Calculated properties

CaTi2Ir3 in P4/mmm, no. 123 | DFT (PBEsol) | mean density of states in a window of roughly ±0.4 eV centred on EF: 0.603 states/eV per atom
MgNiSc2 in P4/mmm, no. 123 | BEEF-vdW | mean density of states in a window of roughly ±0.4 eV centred on EF: 0.843 states/eV per atom
HfMg5 in P2/m, no. 10 | SCAN+rVV10 | mean density of states in a window of roughly ±0.4 eV centred on EF: 0.617 states/eV per atom
cobalt carbodiimide in P63/mmc, no. 194 | AM05 | mean density of states in a window of roughly ±0.4 eV centred on EF: 0.449 states/eV per atom
Ni2MnCu in C2/c | DFT (PBEsol) (remark: not the ground state) | mean density of states in a window of roughly ±0.4 eV centred on EF: 1.034 states/eV per atom | spin polarization near the Fermi level: -9.70 % | Voigt–Reuss–Hill shear modulus: 75.45 GPa | isotropic Young's modulus in the Voigt–Reuss–Hill (VRH) scheme: 198.1 GPa | highest Gamma-point phonon wavenumber of the calculated cell: 303.1 cm^-1 | largest local magnetic moment (spin contribution): 3.159 μ_B
Mg3HfTi2Zr3Pd3 in Cmm2 | DFT (PBEsol) (remark: doubtful: it relaxed to a cell whose proportions differ from the given one's by over 8%) | mean density of states in a window of roughly ±0.4 eV centred on EF: 0.651 states/eV per atom | Voigt–Reuss–Hill shear modulus: 41.04 GPa | isotropic Young's modulus in the Voigt–Reuss–Hill (VRH) scheme: 107.4 GPa | highest Gamma-point phonon wavenumber of the calculated cell: 270.1 cm^-1 | E_mix (ref. MgHfZrPd and MgTiZrPd, both P4mm): 9.004 meV per atom | Poisson's ratio (Hill): 0.309
L10 MnPd in P4/mmm, no. 123, +1% equibiaxial strain in (001), other strain components zero | DFT (LDA) | mean density of states in a window of roughly ±0.4 eV centred on EF: 0.505 states/eV per atom | largest local magnetic moment (spin contribution): 3.640 μ_B; vs experiment: unstrained MnPd (CuAuI type, P4/mmm): ordered moment = 4.4 μB (for Mn, 298 K, neutron diffraction)
Mg3Pd6Ag2Au in C2/m, no. 12, +0.8% (001) biaxial strain | DFT (r2SCAN) | mean density of states in a window of roughly ±0.4 eV centred on EF: 0.325 states/eV per atom | E(ε) − E(0): 1.492 meV per atom | mean in-plane normal stress in the tension-positive convention: 1.852 GPa
Hf8Ga2SiGe in P422, no. 89 | BEEF-vdW | mean density of states in a window of roughly ±0.4 eV centred on EF: 0.801 states/eV per atom | E_mix (ref. Hf4GaSi and Hf4GaGe, both I422): -1.560 meV per atom
TmZn2 in Imma, no. 74 | DFT (PBEsol) | mean density of states in a window of roughly ±0.4 eV centred on EF: 2.835 states/eV per atom | spin polarization near the Fermi level: -77.78 % | largest local magnetic moment (spin contribution): 1.330 μ_B
Hf4AgCu in P4/mmm, no. 123 | DFT (LDA) | mean density of states in a window of roughly ±0.4 eV centred on EF: 0.612 states/eV per atom
Cu3Au-type Ni3Sn | DFT (r2SCAN) | mean density of states in a window of roughly ±0.4 eV centred on EF: 0.779 states/eV per atom | Voigt–Reuss–Hill shear modulus: 87.29 GPa | isotropic Young's modulus in the Voigt–Reuss–Hill (VRH) scheme: 226.6 GPa | elastic constant C11: 270.6 GPa | elastic constant C12: 144.6 GPa | elastic constant C44: 108.6 GPa